Q: What does PBEsol on r2SCAN geometries give for Fe on Re's site in Re [P63/mmc] (remark: not checked against measurements)?
A: The solution energy (against bulk Fe) is 0.18 eV.

Q: What does RPBE on r2SCAN geometries give for the Rh_N defect in cubic ZrN [Fm3̄m, no. 225] (remark: not checked against measurements)?
A: The solution energy (against bulk Rh and N2) is 5.06 eV.